DFT results

SnSi2O6 (C2) by PBE0@PBE -> theoretical minimum direct band gap 6.209 eV
KLaSn2O6 (P4/mmm), at 10 GPa by HSE06@PBE -> theoretical minimum direct band gap 4.120 eV
SnGeSi4 (P3m1), +1.5% uniaxial strain along [1-100] by PBE (remark: doubtful: the gap is so narrow that the bands may be crossed or inverted) -> theoretical minimum direct band gap 0.105 eV
cubic K2SnCl6 (Fm-3m) by LDA -> theoretical minimum direct band gap 1.666 eV
LiO4I (I41/a) by GW (G₀W₀@PBE) -> theoretical minimum direct band gap 3.583 eV
ordered AlP0.5As0.5 (Pmn21) by HSE06 -> theoretical minimum direct band gap 2.396 eV
CO2 (P6222) by HSE06@PBE -> theoretical minimum direct band gap 8.624 eV
InGaAl2N4 (P3m1), +2% biaxial strain in the (0001) plane, other dimensions held by PBE -> theoretical minimum direct band gap 1.168 eV
CsAsF6 (R-3) by PBE -> theoretical minimum direct band gap 5.069 eV
trigonal Te by AM05 (remark: doubtful: the gap is so narrow that the bands may be crossed or inverted) -> theoretical minimum direct band gap 0.044 eV [lab value: band gap 0.33 eV (298 K)]
K2AgSbBr6 (Fm-3m) by r2SCAN -> theoretical minimum direct band gap 2.201 eV
ordered Ga0.5Al0.5P0.75As0.25 (Amm2), +5.4% shear strain between [001] and [010] by HSE06@PBE -> theoretical minimum direct band gap 1.931 eV